| Formula | Symmetry | Case | Method | Remark | Result |
|---|---|---|---|---|---|
| IrSi (iridium silicide) | Pnma, #62 | interstitial Cr (Cr(i)) diffusion, lattice parameters b < a < c | DFT-r2SCAN | not checked against measurements | diffusion barrier along [010] 1.61 eV; Em in the (100) plane 1.67 eV; 3D migration barrier 2.00 eV; solution energy at the highest saddle point, relative to bulk Cr 3.58 eV |
| TaC | Fm-3m | Hf migration by the vacancy mechanism, on Ta's site, paired with a vacancy of Ta | optB86b-vdW on r²SCAN geometries | not checked against measurements; activation energies built on it missed their lab check | 3D migration barrier 5.55 eV; peak energy of the highest impurity–vacancy exchange step, measured from the most strongly bound impurity–vacancy pair 5.55 eV |
| V vacancies on Si-terminated VSi2(10-12) (C40 structure) | - | bulk-truncated surface, most stable termination | RPBE | the same calculation in r2SCAN missed its lab check on pure metals' adatoms; its lowest form is Si vacancy plus Si on V's site; a lower path may exist; uses lower magnetic states in which it wasn't relaxed; this ideal face wouldn't be stable in equilibrium | diffusion barrier Em along [010] 3.20 eV; total activation energy of diffusion (E_form + E_mig) in the [010] direction, stoichiometric crystal at 300 °C 4.19 eV; transition-state energy above the lowest-lying metastable state on the migration path along [010] 2.88 eV; migration barrier perpendicular to [010] 3.19 eV; diffusion activation energy Q = E_f + Em across [010], stoichiometric crystal at 300 °C 4.18 eV; ETS − E(lowest metastable state) on the migration path across [010] 2.80 eV |
| diffusion of the pair of substitutional S and a vacancy on Al sites along the Σ3 (112)[1-10] symmetric tilt grain boundary in CsCl-type IrAl | - | - | DFT-PBEsol | not checked against measurements | diffusion barrier along [1-10] 2.91 eV; diffusion barrier along [11-1] 3.65 eV; lowest activation energy for migration along the boundary minus that in the bulk 0.78 eV; migration barrier in the easiest direction minus the bulk's, plus the segregation energy -0.08 eV |